Computed values

[DFT-PBEsol] Pd₂PtHf, thin (100)-oriented layer, ~10 Å thick ({110} of the parent tetragonal lattice), outermost Pd replaced by Cu: density of states N(E) averaged over approximately EF ± 0.2 eV = 0.540 states/eV per atom
[v2-sregTM] ThCr2Si2-type Ir₂GdSi₂ (remark: not the ground state): density of states N(E) averaged over approximately EF ± 0.2 eV = 0.336 states/eV per atom, spin polarisation in the vicinity of the Fermi level = 2.36 %, largest atomic spin magnetic moment = 6.824 μB
[DFT-PBEsol] InAg₄Sc₅ (space group No. 123), (110) surface plane, 4.8 Å thick layer: density of states N(E) averaged over approximately EF ± 0.2 eV = 1.266 states/eV per atom
[DFT-PBEsol] Bi₂La₃Te (space group No. 71), (100) surface plane, 9.2 Å thick layer: density of states N(E) averaged over approximately EF ± 0.2 eV = 0.572 states/eV per atom
[HISS] YbPt2B (space group P6222), (11-20) surface, 8.9 Å film: density of states N(E) averaged over approximately EF ± 0.2 eV = 0.265 states/eV per atom
[r²SCAN+SOC] NbIr (space group P4/mmm): density of states N(E) averaged over approximately EF ± 0.2 eV = 0.779 states/eV per atom, mean magnitude of the group velocity on the Fermi surface = 6.198 10⁵ m/s
[hybrid DFT (HSE06)] BiHfMg (space group No. 129), (100) surface plane, 10.8 Å thick layer: density of states N(E) averaged over approximately EF ± 0.2 eV = 0.340 states/eV per atom
[r²SCAN+D3(BJ)+SOC] ZnPtHfMg (space group No. 216): density of states N(E) averaged over approximately EF ± 0.2 eV = 0.420 states/eV per atom, mean magnitude of the group velocity on the Fermi surface = 4.235 10⁵ m/s
[r²SCAN+SOC] PtTe (space group No. 131), (101) surface plane, 3.4 Å thick layer (remark: doubtful): density of states N(E) averaged over approximately EF ± 0.2 eV = 0.696 states/eV per atom
[DFT (r2SCAN)] CrIr (space group Cmmm), (100) surface, 8.6 Å film (remark: doubtful): density of states N(E) averaged over approximately EF ± 0.2 eV = 0.806 states/eV per atom, spin polarisation in the vicinity of the Fermi level = 7.55 %, largest atomic spin magnetic moment = 3.423 μB
[optB88-vdW] MoVS4 (space group C2/m), sheet, 1 layer: density of states N(E) averaged over approximately EF ± 0.2 eV = 0.516 states/eV per atom
[DFT (LDA)] SnMnSb₂O₈ (space group No. 65), (010) surface plane, 6.8 Å thick layer (remark: not the ground state): density of states N(E) averaged over approximately EF ± 0.2 eV = 0.180 states/eV per atom, spin polarisation in the vicinity of the Fermi level = 83.78 %, largest atomic spin magnetic moment = 4.575 μB
[SG4] Mn₃V₂Ta (space group No. 123): density of states N(E) averaged over approximately EF ± 0.2 eV = 0.375 states/eV per atom
[MS0] Sr₂Sb₂Te (space group No. 139) (remark: doubtful): density of states N(E) averaged over approximately EF ± 0.2 eV = 0.104 states/eV per atom
[hybrid DFT (HSE06)] Sn₂Ni₂Sr₂N (space group No. 12), (010) surface plane, 4.2 Å thick layer: density of states N(E) averaged over approximately EF ± 0.2 eV = 0.455 states/eV per atom
[DFT (r2SCAN)] ZnPd₂Mg₆ (space group No. 164), (11-20) surface plane, 6.9 Å thick layer: density of states N(E) averaged over approximately EF ± 0.2 eV = 0.433 states/eV per atom